DFT results

An N atom (in a molecule with no bond to the surface; bonded to H, N and C) of intact adsorbed benzotriazole on amorphous SiO2 with 4.1 OH groups/nm² (coverage = 0.69/nm2) was studied in r2SCAN on r2SCAN+rVV10 geometries (remark: one small patch, and a learned potential made the glass; the surface is metastable, as it has a lower form), where its Bader charge on N in the ground state equals -0.87 e, its q_Bader(N) with the core hole (hole charge included) equals -0.97 e and its increase in the adsorbate's Bader electron population with the core hole (an overestimate of the charge transfer) equals 0.10. Within r2SCAN+rVV10, RuCpEt(CO)2 adsorbed on amorphous Si3N4 with 4.3 NH2 and 4.3 NH per nm² (associative (non-dissociative) adsorption at 0.86 nm⁻²) (remark: one small patch, and a learned potential made the glass; the surface is metastable, as it has a lower form; at best metastable, as a reacted form is lower in r2SCAN+rVV10) is found to have a surface deformation energy of 0.02 eV, a ΔE_def of the adsorbate of 0.03 eV, an interaction energy of the deformed adsorbate and surface of -0.86 eV and a nonlocal vdW term of the adsorption energy of -0.50 eV. Within ωB97X-D3(BJ), gaseous RhCp(CO)(PMe3)⁺ (doublet, cation of: carbonyl(cyclopentadienyl)(trimethylphosphine)rhodium) is found to have an E_ZPE of 5.716 eV. Within r2SCAN+rVV10, a Cl atom (bonded to 3 W of the surface) of reacted SiHCl3 (split into Cl2HSi (on W) and Cl (on W)) on adsorbate-free W(110) (coverage = 0.88/nm2) (remark: other products may be lower) is found to have a length of the shortest bond from chlorine to surface tungsten of 2.48 Å, a max. Cl-W bond length (adsorbate-substrate) of 2.59 Å and a height h above the top non-H atom of the adsorbate-free slab of 1.9 Å. An F atom (in CF; bonded to C) of reacted CF2 (split into CF (on Ir and O) and F (on Ir)) on Ir(111) slab with a p(2×2) array of O adatoms in threefold fcc positions (¼ monolayer) (coverage = 0.98/nm2) was studied in r2SCAN ΔSCF on r2SCAN+rVV10 geometries (remark: not checked against measurements; other products may be lower), where its F 1s XPS chemical shift referenced to F bonded to C in the free CF2 molecule after addition of the adsorbate-free surface's work function equals -3.79 eV, its initial-state F 1s chemical shift referenced to C-bonded F in the free CF2 molecule, after adding the surface's pre-adsorption work function equals -0.53 eV and its F 1s final-state shift (screening part only) vs. C-bonded F in CF2(g), after adding the adsorbate-free surface work function equals -3.26 eV. The reaction Si-H* + ZrCl4 → Si-ZrCl3* + HCl (ligand exchange on a hydrogen-ended surface) on Si(111) with each surface Si atom capped by one hydrogen atom (A_cell = 1.15 nm²) was studied in r2SCAN+rVV10, where its saddle-point distance R(H···Cl) of the bond formed in the reaction equals 1.38 Å, its saddle-point distance R(Zr···Si) of the bond formed in the reaction equals 2.91 Å, its TS bond length of the scissile Si-H bond equals 2.22 Å and its TS bond length of the scissile Zr-Cl bond equals 2.72 Å. HfCl4 adsorbed on amorphous InGaZnO4 with 6.9 OH per nm² (coverage 0.86 per nm², intact) was studied in RPA+rSE@PBEsol//r2SCAN+rVV10 (remark: not checked against measurements; one small patch, and a learned potential made the glass; the surface is metastable, as it has a lower form; a bond of the surface opens), where its adsorption energy (negative if bound) equals -2.96 eV. The I_C defect in 3C-SiC (1E20 defects/cc, defect charge +3, free-carrier scattering off) was studied in PBEsol (partly with r2SCAN force constants) + T-matrix and Boltzmann transport (remark: the same calculation in r2SCAN missed its lab check on dopants that give free carriers; the defect's scattering is probably a little low; may not be converged in the phonon mesh; from a small supercell, whose images affect the defect strongly), where its lattice thermal conductivity κL at 300 K including only the force-constant perturbation of the defect equals 269 W m⁻¹ K⁻¹. Within HSE06 on r2SCAN geometries, a Ga atom (bonded to 4 O; 2.84 Å from the defect) at an O vacancy (charge +2; the missing O was bonded to 2 In, 1 Ga and 1 Zn; nearest metals Zn at 2.5 Å, In at 2.8 Å, Ga at 2.8 Å, In at 3.3 Å and In at 3.5 Å) in amorphous 3:2:1 indium-gallium-zinc oxide (remark: such values missed their lab check; a learned potential made the glass; includes a lasting rearrangement of the glass; the sign means little, as η is near 1) is found to have a ⁷¹Ga quadrupole coupling constant (C_Q) of 34.4 MHz. The Rh_Zr defect in m-ZrO2 (lowest-energy configuration for each charge state) was studied in HSE06 (remark: not checked against measurements), where its ε(1−/3−) − Ev equals 4.05 eV, its pressure coefficient of the energy separation from the VBM up to the (-1/-3) level equals 23 meV/GPa and its pressure dependence of the (-1/-3) level depth below EC, d(EC − ET)/dP equals -27 meV/GPa. molybdenum interstitial in amorphous Ga2O3 (averaged over the lowest-energy site in each cell) was studied in r2SCAN+rVV10 on r2SCAN geometries (remark: not checked against measurements; a learned potential made the glass; charge or spin leaves the guest in some cells; a charge between them is left out, as it didn't stay on the guest), where its ε(3+/0) − Ev equals 2.32 eV. A surface Cu atom (bonded to H and 9 Cu, and to Ge of the adsorbate; 0.1 Å above the adsorbate-free surface's top heavy atom; one of 2 alike) beside intact adsorbed GeH2 on adsorbate-free Cu(111) (coverage = 1.14/nm2) was studied in r2SCAN+rVV10 (remark: at best metastable, as a reacted form is lower), where its Cu-H bond distance equals 1.66 Å, its length of the shortest copper–copper bond equals 2.49 Å, its longest Cu–Cu bond length equals 2.62 Å and its surface–adsorbate Cu–Ge bond length equals 2.55 Å. An O atom (neighbours Ga at 1.81 Å (which has 4 O), Ga at 1.97 Å (5 O), In at 2.10 Å (5 O); 2.43 Å from the defect) at interstitial H (charge -1; as H on metal; nearest metals Ga at 1.5 Å, Ga at 2.5 Å, In at 2.5 Å, Ga at 3.0 Å and Ga at 3.2 Å) in indium gallium oxide (amorphous, 1 In per 5 Ga) was studied in LAK on r2SCAN geometries (remark: such values missed their lab check; a learned potential made the glass; usually not the lowest form at this charge; includes a lasting rearrangement of the glass; the sign means little, as η is near 1), where its ¹⁷O quadrupolar coupling constant C_Q equals 4.47 MHz and its electric field gradient asymmetry parameter equals 0.97. Within PBEsol, ZrO2 (polar orthorhombic, No. 29) doped with Lu and Ta on 6.25% and 6.25% of the cation sites respectively (no applied stress, one SQS realization with cell contents Zr28Lu2Ta2O64) (remark: not checked against measurements) is found to have a lattice parameter a of 5.256 Å, a b lattice parameter of 5.051 Å and a c lattice parameter of 5.072 Å. Within r2SCAN+rVV10, the band of the Al-O stretch of OH bonded to two Al and Hf (mixed with the skeletal bend at Al bonded to six O; motion of the slab's own bonds; one mode per cell) at the reacting site after the step O-H* + HfI4 → O-HfI3* + HI on hydroxylated α-Al2O3(0001) (15.3 bridging OH/nm²) (1.4 nm² per periodic cell) (remark: such values missed their lab check in r2SCAN+rVV10; the product may have lower forms; less sure, as it couples to atoms that were held) is found to have a band position (harmonic approximation) of 632 cm⁻¹ and a harmonic vibrational frequency upon H-to-D isotopic substitution of 595 cm⁻¹. Nb(CH3O)4* → Nb(CH3O)3* + CH3O* on Si-terminated NbSi2(10-12) was studied in r2SCAN+rVV10//rev-vdW-DF2 (remark: the same calculation in rev-vdW-DF2 missed its lab check; no saddle was found on the path), where its forward barrier on the proposed reaction coordinate, measured from the adsorbed reactant equals 0.03 eV.